crystal	symmetry	case	method	static dielectric constant
orthorhombic Zn2PN3	Cmc2_1	+1% (010) biaxial strain	r2SCAN	10.7
orthorhombic In4S4TeSe	Imm2	+4.5% shear, axes [010] and [001]	PBEsol	8.6